We ran full matrix elements in PBEsol, on HSE06's bands on Zn2TeS (I-42d) and found that its electron mobility from full matrix elements is 760 cm²/(V s).
When huntite-type erbium aluminum borate is calculated with full matrix elements in PBEsol, on HSE06's bands, the electron mobility from full matrix elements is 4 cm²/(V s) and the hole mobility from full matrix elements is 0.0 cm²/(V s).
We ran full matrix elements in PBEsol, on HSE06's bands on KMgP (P4/nmm) and found that its electron mobility from full matrix elements is 210 cm²/(V s).
We ran full matrix elements in PBEsol, on HSE06's bands on NaNbS2 (P6_3/mmc) and found that its electron mobility from full matrix elements is 130 cm²/(V s).
We ran full matrix elements in PBEsol, on HSE06's bands on Ba2SnSe2S2 (Ama2) and found that its electron mobility from full matrix elements is 35 cm²/(V s) and its hole mobility from full matrix elements is 14 cm²/(V s).
We ran full matrix elements in PBEsol, on HSE06's bands on Ag2WSe4 (I-42m) and found that its electron mobility from full matrix elements is 170 cm²/(V s).
When NdInO3 (Pnma) is calculated with full matrix elements in PBEsol, on HSE06's bands, the electron mobility from full matrix elements is 90 cm²/(V s).
We ran full matrix elements in PBEsol, on HSE06's bands on CaMg2Sb2 (P-3m1) and found that its electron mobility from full matrix elements is 140 cm²/(V s) and its hole mobility from full matrix elements is 210 cm²/(V s).
We ran full matrix elements in PBEsol, on HSE06's bands on BiGaO3 (Pcca) and found that its electron mobility from full matrix elements is 99 cm²/(V s).
We ran full matrix elements in PBEsol, on HSE06's bands on Cd4TeSe3 (P-43m) (carriers: electrons) and found that its electron mobility from full matrix elements is 1100 cm²/(V s).
We ran full matrix elements in PBEsol, on HSE06's bands on AgMg2AlTe4 (I-42m) (carriers: electrons) and found that its electron mobility from full matrix elements is 660 cm²/(V s).
We ran full matrix elements in PBEsol, on HSE06's bands on chalcopyrite silver aluminum selenide and found that its electron mobility from full matrix elements is 600 cm²/(V s).